Simulation summary

compound  space group  case  method  electronic DOS in a window of about ±0.2 eV centered on the Fermi energy [states/eV per atom]
monoclinic SbTe5  P2/m, No. 10  (001) biaxial strain, ε∥ = +3%, ε⊥ = 0  optB86b-vdW  0.521